{"compound": "quartz-type BAsO4", "space_group": "P3_121", "system": "B_i defect", "method": "r²SCAN with HSE06 band edges", "unpaired-spin count for q = +3": 0.00, "unpaired-spin count for q = +1": 0.00, "unpaired-spin count for q = 0": 1, "unpaired-spin count for q = -1": 0.00}
{"compound": "hafnium tin sulfide (HfSnS3)", "space_group": "Pnma", "system": "Sn_S defect, site 4c at 0.17 0.25 0.49", "method": "r²SCAN+rVV10 with HSE06 band edges", "remark": "further charges may be stable", "unpaired-spin count for q = +4": 0.00, "unpaired-spin count for q = +3": 1, "unpaired-spin count for q = +1": 1, "unpaired-spin count for q = -1": 1, "unpaired-spin count for q = -2": 0.00}
{"compound": "NbOF3", "space_group": "Cmcm", "system": "Va_O defect", "method": "r²SCAN+rVV10 with HSE06 band edges", "unpaired-spin count for q = +2": 0.00, "unpaired-spin count for q = +1": 1}
{"compound": "Rb3GePSe7", "space_group": "P-1", "system": "F_Se defect, site 2i at 0.46 0.08 0.28", "method": "r²SCAN+rVV10 with HSE06 band edges", "unpaired-spin count for q = +1": 0.00, "unpaired-spin count for q = 0": 1, "unpaired-spin count for q = -1": 0.00}
{"compound": "3C-SiC", "space_group": "F-43m", "system": "Ru_i defect", "method": "r²SCAN with HSE06 band edges", "remark": "further charges may be stable", "unpaired-spin count for q = +2": 0.00, "unpaired-spin count for q = +1": 1}
{"compound": "karrooite (MgTi2O5)", "space_group": "Cmcm", "system": "interstitial Mg", "method": "r²SCAN with HSE06 band edges", "remark": "further charges may be stable", "unpaired-spin count for q = +2": 0.00, "unpaired-spin count for q = +1": 1}
{"compound": "silver indium aluminum selenide (Ag2InAlSe4)", "space_group": "I-4", "system": "Sn_In defect", "method": "r²SCAN+rVV10 with HSE06 band edges", "unpaired-spin count for q = +1": 0.00, "unpaired-spin count for q = 0": 1, "unpaired-spin count for q = -1": 0.00}
{"compound": "Zn2TaN3", "space_group": "Cmc21", "system": "interstitial Ta", "method": "r²SCAN with HSE06 band edges", "remark": "further charges may be stable", "unpaired-spin count for q = +5": 0.00, "unpaired-spin count for q = +4": 1, "unpaired-spin count for q = +3": 0.00, "unpaired-spin count for q = +2": 1, "unpaired-spin count for q = +1": 0.00}